Relaxed structures from a DFT study of interstitial B at the Si core of the basal 30° Shockley partial in SiC (P63mc)

They can include metastable forms and reference structures, such as a clean host or a free molecule. Learned potentials proposed many of the starting structures, and made any amorphous part.

The defect in the dipole's cell (BC448Si448, charge +1), relaxed in r2SCAN:
897
Lattice="19.1785 -20.1684 -0.681 18.2296 20.1684 0.7312 0 0 12.3107" pbc="T T T"
Si 11.868 0.265 0.047
Si 20.819 -2.196 0.134
C 15.395 -0.33 0.088
C 17.272 -17.957 0.189
Si 20.837 -17.331 0.193
C 20.888 -15.44 0.247
C 20.899 -5.349 0.243
Si 19.106 -4.727 0.23
C 19.056 -2.831 0.16
C 24.464 -2.764 0.182
Si 15.491 -2.219 0.194
Si 26.255 -2.133 0.226
C 15.553 -15.436 0.285
Si 19.115 -14.808 0.259
C 19.142 -12.912 0.291
C 24.502 -12.924 0.313
Si 15.587 -12.288 0.326
Si 20.927 -12.288 0.291
C 15.592 -10.405 0.326
C 20.933 -10.396 0.302
Si 17.37 -9.772 0.303
Si 22.715 -9.761 0.323
C 17.362 -7.879 0.285
C 22.707 -7.857 0.317
Si 15.582 -7.261 0.3
Si 20.919 -7.242 0.284
C 15.563 -5.376 0.273
Si 13.782 -4.756 0.313
Si 24.486 -4.684 0.275
C 13.743 -2.863 0.277
Si 10.25 -2.318 0.338
C 13.806 -12.907 0.367
C 10.257 -10.394 0.431
C 26.289 -10.4 0.383
Si 12.037 -9.776 0.379
Si 28.072 -9.768 0.449
C 12.033 -7.895 0.358
Si 10.254 -7.286 0.419
Si 26.288 -7.21 0.389
C 10.25 -5.415 0.423
C 26.288 -5.29 0.355
C 28.068 -7.853 0.474
Si 8.48 -4.784 0.496
Si 29.9 -4.707 0.543
C 8.487 -2.907 0.535
C 31.676 -5.352 0.593
C 29.944 -2.808 0.607
Si 5 -2.221 0.649
Si 8.667 0.248 0.591
B 27.018 0.893 0.591
C 3.222 -2.844 0.664
Si 31.761 -2.192 0.687
C 5.075 -0.326 0.747
C 31.877 -0.295 0.836
Si 3.328 0.314 0.775
Si 35.428 0.321 0.835
Si 30.133 0.345 0.898
C 3.426 2.204 0.871
Si 7.051 2.788 0.937
C 8.848 2.116 0.989
C 30.204 2.238 1.026
Si 33.744 2.845 0.96
C 7.09 4.687 0.995
Si 5.304 5.34 0.963
Si 7.112 7.861 1.039
Si 10.697 5.297 1.121
Si 32.021 5.374 1.073
C 10.69 7.213 1.123
Si 28.5 2.955 1.208
C 28.483 4.804 1.174
C 26.708 7.292 1.238
Si 12.472 7.853 1.205
Si 28.488 7.903 1.178
C 12.465 9.755 1.214
Si 24.926 10.4 1.231
C 24.93 12.28 1.225
Si 12.475 12.92 1.245
C 24.976 2.278 1.349
C 12.496 4.684 1.258
C 23.176 4.76 1.331
Si 16.074 5.351 1.328
Si 21.395 5.38 1.347
Si 26.709 5.42 1.257
C 16.052 7.247 1.284
C 21.382 7.268 1.312
Si 17.826 7.878 1.305
Si 23.151 7.9 1.289
C 17.818 9.766 1.292
C 23.15 9.777 1.267
Si 14.249 10.389 1.26
Si 19.596 10.401 1.293
C 14.255 12.291 1.279
C 19.605 12.293 1.3
Si 17.829 12.916 1.307
Si 23.159 12.91 1.271
C 17.855 14.805 1.337
C 23.176 14.792 1.301
Si 16.085 15.437 1.336
Si 21.412 15.432 1.336
C 14.339 2.19 1.423
C 19.704 2.218 1.43
Si 12.522 2.786 1.354
Si 17.913 2.839 1.428
Si 23.193 2.88 1.389
C 17.864 4.727 1.36
C 16.136 17.333 1.396
Si 17.927 17.964 1.414
C 23.372 -0.289 1.516
Si 19.805 0.323 1.535
Si 25.087 0.39 1.526
C 18.007 19.859 1.493
C 18.06 -0.32 1.575
Si 14.45 0.299 1.601
C 19.933 -17.958 1.717
Si 18.17 -17.327 1.736
C 16.395 -2.846 1.733
C 21.741 -2.815 1.693
Si 18.15 -2.209 1.686
Si 23.512 -2.18 1.692
C 12.662 -0.352 1.695
C 18.216 -15.438 1.792
Si 16.449 -14.804 1.824
Si 21.794 -14.813 1.796
C 21.82 -12.914 1.828
Si 18.253 -12.289 1.835
Si 23.607 -12.292 1.85
C 18.261 -10.401 1.84
Si 20.04 -9.766 1.838
C 14.695 -7.882 1.848
C 20.031 -7.869 1.824
Si 18.248 -7.252 1.817
C 18.227 -5.363 1.78
C 23.588 -5.324 1.814
Si 16.441 -4.739 1.793
Si 21.785 -4.714 1.774
C 27.206 -2.716 1.83
Si 12.828 -2.234 1.808
C 16.471 -12.913 1.856
Si 12.925 -12.276 1.917
C 12.928 -10.4 1.909
C 23.611 -10.393 1.868
Si 14.703 -9.772 1.868
Si 25.395 -9.759 1.912
C 25.39 -7.843 1.917
Si 12.914 -7.266 1.885
Si 23.6 -7.226 1.858
C 12.895 -5.38 1.868
Si 11.114 -4.758 1.945
Si 27.193 -4.659 1.906
Si 9.365 -9.774 1.978
C 9.363 -7.9 1.964
Si 7.59 -7.275 2.024
Si 28.967 -7.226 2.032
C 7.599 -5.401 2.046
C 28.975 -5.317 2.048
C 11.068 -2.833 1.951
Si 5.84 -4.749 2.105
Si 7.666 -2.259 2.117
Si 29.039 -2.151 2.134
Si 32.585 -4.723 2.156
C 5.878 -2.856 2.162
C 32.635 -2.825 2.222
Si 2.351 -2.208 2.214
C 7.828 -0.367 2.195
Si 34.436 -2.201 2.262
C 2.422 -0.313 2.291
Si 0.671 0.32 2.313
Si 6.027 0.288 2.276
C 29.2 -0.266 2.409
C 34.522 -0.305 2.361
Si 32.765 0.33 2.394
Si 27.56 0.589 2.448
C 6.126 2.176 2.443
Si 4.346 2.821 2.428
C 32.847 2.219 2.494
C 4.395 4.715 2.486
Si 9.78 2.728 2.619
Si 31.1 2.863 2.572
C 9.791 4.647 2.625
C 31.125 4.749 2.618
Si 8.001 5.31 2.558
C 8.008 7.224 2.583
Si 29.372 5.417 2.707
C 29.375 7.291 2.708
Si 9.793 7.85 2.651
C 9.787 9.757 2.678
Si 11.57 10.392 2.744
C 27.616 2.398 2.773
C 25.821 4.806 2.814
Si 13.393 5.33 2.799
C 13.375 7.232 2.759
C 24.04 7.287 2.826
Si 15.153 7.867 2.81
Si 20.49 7.889 2.849
Si 25.816 7.907 2.783
C 15.144 9.76 2.806
C 20.486 9.772 2.831
C 25.816 9.777 2.762
Si 16.925 10.395 2.829
Si 22.261 10.405 2.812
C 11.57 12.301 2.769
C 16.933 12.292 2.841
C 22.269 12.291 2.812
Si 15.154 12.915 2.828
Si 20.496 12.916 2.839
C 11.607 2.136 2.896
C 22.346 2.233 2.94
Si 25.842 2.948 2.864
C 15.19 4.714 2.868
C 20.523 4.739 2.897
Si 18.74 5.364 2.892
Si 24.046 5.408 2.855
C 18.719 7.257 2.851
C 15.18 14.808 2.858
C 20.519 14.802 2.869
Si 18.752 15.436 2.886
C 18.798 17.33 2.942
C 17.036 2.207 2.976
Si 15.236 2.825 2.95
Si 20.564 2.852 2.958
C 15.403 -0.334 3.131
C 20.704 -0.31 3.088
C 26.021 -0.263 3.051
Si 17.146 0.311 3.088
Si 22.446 0.342 3.052
C 19.053 -2.832 3.238
Si 20.816 -2.199 3.213
C 17.271 -17.956 3.265
Si 20.839 -17.331 3.268
C 20.889 -15.44 3.325
Si 19.116 -14.807 3.336
C 15.564 -5.376 3.347
C 20.899 -5.35 3.319
Si 19.105 -4.728 3.308
C 13.743 -2.867 3.333
C 24.446 -2.788 3.266
Si 15.491 -2.222 3.259
Si 26.229 -2.132 3.306
Si 11.791 0.255 3.296
C 15.554 -15.433 3.363
C 13.806 -12.904 3.445
C 19.142 -12.912 3.368
C 24.5 -12.921 3.39
Si 15.587 -12.287 3.403
Si 20.927 -12.288 3.368
C 15.593 -10.404 3.401
C 20.933 -10.396 3.379
Si 17.37 -9.771 3.379
Si 22.715 -9.761 3.4
C 12.034 -7.893 3.435
C 17.363 -7.879 3.361
C 22.708 -7.858 3.393
Si 15.583 -7.261 3.377
Si 20.919 -7.243 3.361
C 26.283 -5.297 3.434
Si 13.783 -4.758 3.385
Si 24.478 -4.692 3.357
C 10.258 -10.389 3.509
C 26.288 -10.401 3.46
Si 12.038 -9.774 3.455
Si 28.071 -9.769 3.526
Si 10.254 -7.287 3.488
Si 26.286 -7.213 3.467
C 10.249 -5.417 3.493
C 28.067 -7.854 3.551
Si 8.477 -4.79 3.585
Si 29.894 -4.696 3.619
C 8.475 -2.917 3.646
Si 10.229 -2.316 3.598
C 31.671 -5.347 3.669
C 3.223 -2.843 3.735
C 29.93 -2.791 3.68
Si 5.002 -2.22 3.718
Si 31.747 -2.186 3.764
C 5.085 -0.326 3.79
Si 3.333 0.313 3.832
Si 8.594 0.263 3.841
C 31.838 -0.289 3.914
Si 35.427 0.322 3.909
C 3.429 2.204 3.946
Si 30.08 0.364 3.987
Si 7.037 2.804 4.022
Si 33.744 2.848 4.037
Si 5.3 5.344 4.041
C 8.812 2.139 4.085
C 30.202 2.248 4.112
C 7.082 4.697 4.074
Si 7.111 7.861 4.117
C 10.219 -0.507 4.16
Si 10.699 5.297 4.196
Si 32.021 5.376 4.151
C 10.69 7.213 4.199
Si 28.48 2.952 4.273
C 12.502 4.689 4.329
C 28.487 4.818 4.264
Si 26.712 5.428 4.334
C 26.709 7.301 4.317
Si 12.472 7.853 4.282
Si 28.488 7.91 4.257
C 12.465 9.754 4.292
C 23.149 9.779 4.346
Si 14.249 10.39 4.338
Si 24.926 10.403 4.308
C 24.93 12.282 4.301
Si 12.473 12.923 4.323
Si 23.16 12.911 4.346
C 24.985 2.264 4.406
Si 12.536 2.796 4.425
C 17.861 4.726 4.438
C 23.176 4.758 4.406
Si 16.072 5.35 4.406
Si 21.397 5.379 4.424
C 16.051 7.246 4.361
C 21.382 7.268 4.389
Si 17.825 7.878 4.383
Si 23.15 7.903 4.366
C 17.818 9.766 4.37
Si 19.596 10.401 4.371
C 14.253 12.292 4.357
C 19.604 12.293 4.378
Si 17.829 12.916 4.385
C 17.855 14.805 4.415
C 23.176 14.793 4.373
Si 16.085 15.438 4.412
Si 21.412 15.432 4.411
Si 25.086 0.37 4.535
C 14.357 2.191 4.495
C 19.697 2.216 4.51
Si 17.908 2.837 4.507
Si 23.211 2.873 4.458
C 16.136 17.333 4.472
Si 17.927 17.964 4.491
C 23.346 -0.288 4.596
Si 19.79 0.321 4.612
C 18.005 19.86 4.57
C 18.038 -0.32 4.653
Si 14.536 0.297 4.663
C 19.936 -17.959 4.794
Si 18.171 -17.328 4.813
C 16.383 -2.843 4.811
C 21.731 -2.819 4.771
Si 18.141 -2.209 4.764
Si 23.498 -2.175 4.766
C 12.848 -0.367 4.751
C 18.217 -15.438 4.87
Si 16.449 -14.804 4.902
Si 21.791 -14.81 4.874
C 16.47 -12.911 4.934
C 21.818 -12.912 4.906
Si 18.253 -12.288 4.913
Si 23.606 -12.292 4.928
C 18.26 -10.4 4.918
C 23.61 -10.394 4.946
Si 14.709 -9.776 4.946
Si 20.039 -9.767 4.916
C 14.707 -7.894 4.926
C 20.031 -7.87 4.901
Si 18.246 -7.252 4.894
Si 23.598 -7.231 4.936
C 12.929 -5.419 4.946
C 18.223 -5.363 4.858
C 23.583 -5.333 4.893
Si 16.436 -4.738 4.871
Si 21.782 -4.717 4.852
C 27.195 -2.733 4.901
Si 12.874 -2.261 4.882
Si 12.927 -12.271 4.996
C 12.93 -10.396 4.987
Si 25.394 -9.76 4.99
C 9.366 -7.892 5.043
C 25.389 -7.846 4.996
Si 12.931 -7.286 4.963
Si 11.155 -4.838 5.019
Si 27.19 -4.661 4.983
C 11.168 -3.009 5.021
Si 9.367 -9.77 5.058
Si 7.589 -7.277 5.103
Si 28.967 -7.226 5.108
C 7.591 -5.406 5.126
C 28.975 -5.319 5.123
Si 5.83 -4.755 5.183
Si 32.586 -4.723 5.23
C 5.845 -2.869 5.242
Si 7.603 -2.251 5.199
Si 29.021 -2.144 5.216
C 32.637 -2.825 5.292
Si 2.358 -2.208 5.29
Si 34.437 -2.201 5.334
C 7.616 -0.357 5.295
C 2.442 -0.312 5.366
C 34.523 -0.305 5.429
Si 0.681 0.319 5.387
Si 5.93 0.304 5.367
C 29.148 -0.257 5.499
Si 32.769 0.332 5.456
C 6.102 2.19 5.524
Si 4.335 2.833 5.508
C 32.849 2.222 5.569
Si 31.101 2.866 5.642
C 4.389 4.723 5.564
Si 8.002 5.311 5.635
Si 9.799 2.741 5.686
C 9.797 4.654 5.702
C 31.127 4.753 5.696
C 8.008 7.224 5.661
Si 9.793 7.849 5.729
C 27.582 2.378 5.794
Si 29.377 5.432 5.777
C 13.373 7.229 5.838
C 29.379 7.302 5.787
C 9.788 9.756 5.755
C 25.816 9.781 5.84
Si 11.57 10.392 5.821
C 11.57 12.301 5.846
C 10.245 -0.516 5.9
Si 25.831 2.935 5.91
C 15.188 4.713 5.949
C 25.818 4.803 5.886
Si 13.391 5.326 5.88
Si 24.046 5.407 5.929
C 18.72 7.257 5.928
C 24.04 7.288 5.903
Si 15.152 7.866 5.888
Si 20.491 7.888 5.926
Si 25.815 7.91 5.86
C 15.144 9.759 5.883
C 20.486 9.773 5.909
Si 16.925 10.395 5.906
Si 22.262 10.406 5.889
C 16.933 12.292 5.919
C 22.27 12.293 5.89
Si 15.154 12.915 5.906
Si 20.497 12.917 5.917
C 15.18 14.808 5.935
C 20.52 14.803 5.946
C 25.942 -0.281 6.05
C 11.638 2.154 5.956
C 22.347 2.232 6.012
Si 15.232 2.823 6.032
Si 20.568 2.851 6.033
C 20.523 4.738 5.974
Si 18.74 5.364 5.969
Si 18.753 15.437 5.962
C 18.802 17.331 6.018
Si 22.43 0.337 6.114
C 17.033 2.206 6.059
C 15.395 -0.33 6.243
C 20.69 -0.312 6.164
Si 11.869 0.265 6.202
Si 17.143 0.312 6.187
Si 27.586 0.558 6.182
C 17.272 -17.956 6.342
Si 20.837 -17.331 6.348
C 19.048 -2.834 6.314
C 24.43 -2.798 6.342
Si 15.491 -2.219 6.349
Si 20.809 -2.2 6.288
C 15.553 -15.434 6.441
C 20.888 -15.44 6.403
Si 19.115 -14.807 6.414
C 19.141 -12.912 6.446
Si 20.926 -12.288 6.446
C 17.363 -7.879 6.44
Si 20.918 -7.244 6.439
C 15.563 -5.376 6.428
C 20.896 -5.353 6.397
Si 19.103 -4.729 6.385
Si 24.472 -4.697 6.433
C 13.742 -2.863 6.432
Si 26.205 -2.135 6.354
C 13.805 -12.905 6.525
C 24.502 -12.924 6.468
Si 15.586 -12.288 6.483
C 15.593 -10.404 6.482
C 20.932 -10.396 6.458
C 26.288 -10.401 6.538
Si 12.038 -9.775 6.535
Si 17.37 -9.772 6.458
Si 22.714 -9.762 6.478
C 12.034 -7.894 6.514
C 22.706 -7.86 6.472
Si 15.583 -7.261 6.455
Si 26.286 -7.213 6.545
C 26.281 -5.299 6.513
Si 13.782 -4.756 6.468
Si 10.25 -2.318 6.493
C 10.258 -10.393 6.589
Si 28.071 -9.769 6.604
C 28.067 -7.855 6.628
Si 10.254 -7.286 6.575
C 10.25 -5.415 6.578
C 31.676 -5.351 6.745
Si 8.48 -4.785 6.652
Si 29.899 -4.702 6.69
C 8.487 -2.907 6.691
C 29.943 -2.803 6.745
Si 8.668 0.248 6.747
C 3.222 -2.844 6.819
Si 5 -2.221 6.804
Si 31.759 -2.193 6.834
C 5.075 -0.326 6.902
Si 3.328 0.314 6.93
C 31.882 -0.296 6.979
Si 30.141 0.344 7.046
Si 35.431 0.322 6.979
C 3.426 2.204 7.027
C 8.848 2.116 7.144
Si 7.051 2.788 7.092
Si 33.744 2.847 7.112
Si 5.304 5.34 7.118
C 30.198 2.242 7.179
C 7.09 4.687 7.15
Si 32.02 5.375 7.228
Si 7.112 7.861 7.195
Si 28.476 2.975 7.296
C 28.489 4.829 7.328
Si 10.697 5.297 7.277
C 10.69 7.213 7.278
Si 28.487 7.904 7.337
C 12.497 4.684 7.414
Si 26.709 5.427 7.402
C 16.052 7.247 7.439
C 26.707 7.3 7.392
Si 12.472 7.853 7.36
Si 23.15 7.902 7.443
C 12.465 9.754 7.369
C 17.818 9.766 7.448
C 23.149 9.778 7.424
Si 14.249 10.389 7.415
Si 19.596 10.401 7.449
Si 24.926 10.401 7.387
C 14.255 12.291 7.435
C 24.93 12.281 7.381
Si 12.475 12.921 7.399
Si 23.159 12.91 7.426
C 24.982 2.253 7.47
Si 12.523 2.786 7.509
Si 23.212 2.87 7.528
C 17.863 4.727 7.516
C 23.177 4.756 7.482
Si 16.074 5.351 7.484
Si 21.398 5.377 7.501
C 21.382 7.267 7.467
Si 17.826 7.878 7.46
C 19.605 12.293 7.455
Si 17.829 12.915 7.462
C 17.855 14.805 7.491
C 23.175 14.792 7.456
Si 16.085 15.437 7.488
Si 21.412 15.432 7.491
C 16.137 17.333 7.545
Si 25.039 0.349 7.563
C 14.34 2.19 7.579
C 19.702 2.217 7.587
Si 17.912 2.839 7.585
Si 17.928 17.964 7.566
C 18.009 19.86 7.642
C 18.056 -0.322 7.733
C 23.314 -0.296 7.669
Si 19.799 0.322 7.692
C 21.724 -2.823 7.849
Si 18.148 -2.21 7.843
Si 23.489 -2.181 7.839
Si 14.451 0.298 7.756
C 19.932 -17.958 7.872
Si 18.17 -17.328 7.891
C 18.216 -15.439 7.948
C 18.226 -5.364 7.937
Si 16.441 -4.74 7.949
Si 21.779 -4.719 7.93
C 16.393 -2.847 7.889
C 12.663 -0.352 7.85
Si 16.449 -14.805 7.979
Si 21.794 -14.814 7.951
C 16.472 -12.913 8.012
C 21.819 -12.914 7.983
Si 18.253 -12.289 7.99
Si 23.607 -12.292 8.005
C 18.26 -10.401 7.996
C 23.61 -10.393 8.024
Si 14.702 -9.773 8.024
Si 20.039 -9.767 7.994
C 14.695 -7.883 8.004
C 20.032 -7.87 7.98
Si 12.914 -7.267 8.041
Si 18.248 -7.253 7.973
Si 23.597 -7.231 8.015
C 12.895 -5.381 8.024
C 23.581 -5.334 7.973
C 27.211 -2.723 7.966
Si 12.828 -2.234 7.964
Si 12.923 -12.28 8.075
C 12.926 -10.403 8.065
Si 9.364 -9.775 8.135
Si 25.394 -9.759 8.068
C 9.363 -7.901 8.12
C 25.389 -7.845 8.075
Si 11.114 -4.758 8.1
Si 27.195 -4.658 8.054
C 11.068 -2.833 8.107
Si 7.59 -7.276 8.18
Si 28.968 -7.228 8.184
C 7.599 -5.401 8.201
C 28.978 -5.321 8.198
Si 5.84 -4.749 8.261
Si 32.589 -4.728 8.306
C 5.877 -2.856 8.318
Si 7.666 -2.259 8.272
Si 29.062 -2.168 8.286
C 32.644 -2.831 8.366
Si 2.351 -2.208 8.368
Si 34.444 -2.203 8.411
C 7.827 -0.367 8.35
C 2.422 -0.313 8.446
Si 6.027 0.288 8.431
C 34.542 -0.307 8.504
Si 0.671 0.32 8.466
Si 32.795 0.327 8.529
C 29.296 -0.306 8.593
Si 27.629 0.542 8.588
C 6.126 2.176 8.599
C 32.847 2.217 8.646
Si 4.345 2.821 8.583
C 4.395 4.715 8.641
Si 31.095 2.859 8.714
Si 8.001 5.31 8.713
C 8.008 7.223 8.739
C 27.6 2.388 8.845
Si 9.78 2.728 8.774
C 9.791 4.647 8.78
C 31.124 4.743 8.776
Si 9.793 7.85 8.807
C 9.787 9.757 8.833
Si 29.368 5.403 8.861
C 13.375 7.231 8.915
C 29.373 7.281 8.873
Si 25.816 7.904 8.938
C 25.816 9.775 8.919
Si 11.57 10.391 8.899
C 11.571 12.3 8.924
Si 25.841 2.93 8.963
C 15.19 4.714 9.023
C 25.82 4.796 8.957
Si 13.393 5.33 8.955
Si 18.741 5.363 9.047
Si 24.047 5.404 9.002
C 18.72 7.256 9.007
C 24.041 7.284 8.98
Si 15.153 7.866 8.965
Si 20.491 7.887 9.003
C 15.145 9.759 8.961
C 20.486 9.772 8.987
Si 16.926 10.395 8.984
Si 22.261 10.404 8.967
C 16.934 12.291 8.996
C 22.269 12.291 8.968
Si 15.156 12.913 8.983
Si 20.496 12.916 8.994
C 15.183 14.806 9.012
C 20.518 14.802 9.024
Si 18.752 15.436 9.04
C 25.973 -0.271 9.072
C 11.607 2.136 9.052
C 17.036 2.206 9.133
C 22.353 2.231 9.09
Si 15.236 2.825 9.106
Si 20.569 2.851 9.111
C 20.525 4.738 9.052
C 18.797 17.331 9.096
Si 17.147 0.311 9.246
Si 22.439 0.337 9.196
C 15.403 -0.334 9.289
C 20.699 -0.311 9.253
C 17.272 -17.957 9.42
Si 20.838 -17.332 9.424
C 19.051 -2.833 9.397
C 24.438 -2.793 9.412
Si 15.491 -2.223 9.415
Si 20.813 -2.199 9.369
Si 26.213 -2.125 9.407
C 15.553 -15.436 9.518
C 20.889 -15.441 9.48
Si 19.116 -14.808 9.491
C 19.142 -12.913 9.524
C 24.5 -12.921 9.546
Si 20.927 -12.288 9.524
C 20.933 -10.396 9.535
Si 17.37 -9.772 9.535
C 17.362 -7.879 9.517
Si 15.583 -7.262 9.533
Si 20.918 -7.243 9.518
C 15.564 -5.377 9.503
C 20.897 -5.351 9.478
Si 13.783 -4.758 9.541
Si 19.104 -4.729 9.465
Si 24.476 -4.693 9.508
C 13.743 -2.868 9.489
Si 11.791 0.255 9.451
C 13.807 -12.908 9.602
Si 15.587 -12.289 9.558
C 15.592 -10.405 9.557
C 26.288 -10.401 9.616
Si 12.037 -9.777 9.61
Si 22.715 -9.761 9.557
C 12.033 -7.896 9.591
C 22.707 -7.858 9.552
Si 10.253 -7.287 9.643
Si 26.287 -7.211 9.622
C 10.249 -5.417 9.649
C 26.285 -5.292 9.588
C 10.256 -10.395 9.666
Si 28.072 -9.768 9.681
C 28.068 -7.853 9.706
Si 8.477 -4.79 9.741
C 31.681 -5.356 9.823
Si 29.905 -4.715 9.767
C 8.475 -2.917 9.801
C 29.959 -2.825 9.825
Si 10.23 -2.316 9.754
C 3.222 -2.843 9.89
Si 5.001 -2.22 9.874
Si 31.776 -2.203 9.912
C 5.084 -0.326 9.946
Si 3.331 0.313 9.987
Si 8.594 0.263 9.996
C 31.933 -0.31 10.057
Si 30.211 0.314 10.105
Si 35.431 0.32 10.065
C 3.429 2.203 10.101
C 8.812 2.139 10.24
Si 7.037 2.804 10.177
Si 33.744 2.845 10.19
C 7.082 4.697 10.229
Si 5.3 5.344 10.197
C 10.218 -0.507 10.315
C 30.204 2.214 10.267
Si 32.021 5.372 10.306
Si 7.111 7.861 10.272
Si 28.47 2.891 10.368
C 28.473 4.761 10.433
Si 10.699 5.298 10.351
C 10.69 7.213 10.354
Si 12.473 7.852 10.438
Si 28.486 7.903 10.415
C 12.465 9.754 10.447
C 25.001 2.268 10.541
C 12.502 4.689 10.485
Si 26.706 5.408 10.479
C 16.051 7.246 10.517
C 21.383 7.266 10.545
C 26.709 7.284 10.472
Si 17.826 7.877 10.538
Si 23.152 7.899 10.52
C 17.818 9.766 10.525
C 23.15 9.776 10.502
Si 14.25 10.388 10.493
Si 19.596 10.401 10.526
Si 24.926 10.401 10.464
C 14.256 12.289 10.512
C 19.605 12.293 10.533
C 24.93 12.281 10.457
Si 12.477 12.918 10.477
Si 17.829 12.915 10.54
Si 23.16 12.91 10.502
C 23.176 14.793 10.529
Si 25.097 0.388 10.6
Si 12.536 2.796 10.581
Si 23.211 2.874 10.602
C 17.862 4.726 10.594
C 23.181 4.756 10.559
Si 16.073 5.349 10.562
Si 21.398 5.378 10.578
C 17.855 14.805 10.57
Si 16.085 15.437 10.567
Si 21.412 15.432 10.566
C 16.136 17.333 10.627
Si 17.928 17.964 10.646
C 14.356 2.192 10.651
C 19.702 2.217 10.665
Si 17.911 2.837 10.663
C 18.008 19.859 10.726
C 18.043 -0.319 10.813
C 23.374 -0.287 10.751
Si 14.536 0.298 10.819
Si 19.795 0.322 10.773
C 21.74 -2.815 10.928
Si 18.143 -2.208 10.921
Si 23.51 -2.175 10.914
C 12.847 -0.367 10.907
C 19.935 -17.959 10.95
Si 18.171 -17.329 10.969
C 18.217 -15.44 11.025
Si 21.791 -14.81 11.03
C 18.223 -5.363 11.015
Si 16.436 -4.738 11.027
Si 21.785 -4.714 11.008
C 16.384 -2.842 10.968
C 27.212 -2.699 11.049
Si 12.874 -2.261 11.037
Si 16.449 -14.805 11.057
C 16.471 -12.913 11.089
C 21.818 -12.912 11.061
Si 18.253 -12.289 11.068
Si 23.607 -12.292 11.084
C 12.927 -10.401 11.142
C 18.26 -10.401 11.073
C 23.611 -10.393 11.102
Si 14.707 -9.779 11.102
Si 20.039 -9.767 11.072
Si 25.395 -9.758 11.146
C 14.705 -7.896 11.081
C 20.03 -7.87 11.058
Si 12.93 -7.287 11.118
Si 18.246 -7.252 11.05
Si 23.6 -7.227 11.094
C 12.928 -5.42 11.101
C 23.587 -5.325 11.052
Si 27.194 -4.655 11.132
Si 12.924 -12.278 11.15
Si 9.366 -9.772 11.212
C 9.365 -7.893 11.198
C 25.39 -7.842 11.151
Si 11.155 -4.838 11.174
C 11.168 -3.009 11.176
Si 27.757 0.421 11.156
Si 7.589 -7.277 11.258
Si 28.967 -7.227 11.263
C 7.591 -5.406 11.281
C 28.978 -5.317 11.278
Si 5.83 -4.755 11.339
Si 32.588 -4.728 11.388
C 5.845 -2.869 11.397
Si 7.603 -2.251 11.354
Si 2.358 -2.208 11.446
Si 29.079 -2.191 11.355
C 32.642 -2.831 11.454
Si 34.442 -2.203 11.494
C 7.615 -0.357 11.45
C 2.441 -0.312 11.523
Si 0.679 0.318 11.546
Si 5.93 0.304 11.522
C 29.337 -0.325 11.638
C 34.538 -0.308 11.594
Si 32.79 0.326 11.625
C 6.102 2.19 11.679
C 32.85 2.217 11.725
Si 4.335 2.833 11.663
C 4.389 4.723 11.719
Si 9.799 2.741 11.842
Si 31.102 2.86 11.798
C 31.126 4.744 11.85
Si 8.003 5.311 11.79
C 8.008 7.224 11.817
C 9.796 4.654 11.857
Si 29.373 5.408 11.935
C 29.375 7.283 11.94
Si 9.793 7.849 11.884
C 9.788 9.757 11.911
C 25.827 4.783 12.045
Si 13.391 5.326 12.035
C 13.373 7.229 11.994
Si 15.153 7.865 12.044
Si 25.818 7.904 12.015
C 15.144 9.758 12.039
C 25.817 9.776 11.995
Si 11.57 10.392 11.976
Si 22.262 10.405 12.045
C 11.571 12.301 12.002
C 22.27 12.293 12.045
C 10.245 -0.516 12.055
C 11.637 2.155 12.111
C 27.541 2.215 12.063
Si 25.783 2.932 12.07
C 15.188 4.713 12.104
C 20.526 4.738 12.129
Si 18.741 5.363 12.124
Si 24.043 5.401 12.085
C 18.72 7.256 12.084
C 24.044 7.28 12.058
Si 20.491 7.888 12.081
C 20.486 9.772 12.064
Si 16.926 10.394 12.062
C 16.934 12.291 12.074
Si 15.156 12.913 12.061
Si 20.497 12.917 12.072
C 15.182 14.806 12.091
C 20.52 14.803 12.102
Si 18.753 15.437 12.119
C 26.116 -0.191 12.163
C 17.034 2.207 12.214
C 22.362 2.236 12.168
Si 15.233 2.824 12.187
Si 20.571 2.851 12.188
C 18.801 17.332 12.175
C 20.715 -0.307 12.324
Si 17.143 0.312 12.343
Si 22.461 0.344 12.27
